With r2SCAN meta-GGA, we obtain for the orthorhombic Mn$_{3}$Fe$_{13}$(031) surface (Amm2) a surface formation energy of 2.43 J/m^2.
Calculations on orthorhombic OsSi$_{2}$ (Cmce) with HSE06 hybrid DFT yield a calculated E$_{g}$^dir of 1.59 eV and a bandgap calculated with spin–orbit coupling (SOC) of 1.45 eV. In the lab, it shows a band gap of 1.4 eV (β-FeSi2 type, orthorhombic, 300 K, indirect).